DFT results

formula; symmetry; case; functional; result
WMoSi4; Cmme; (110) surface, 7.8 Å film; GGA-PBEsol; surface formation energy 2.78 J/m2
MgAu2Al; P63/mmc; (10-10) surface, 3.8 Å film; GGA-PBE; "mean nearest-neighbour distance 2.688 Å; separation of the film's two opposite outermost atomic planes 2.638 Å; shortest interatomic distance 2.669 Å"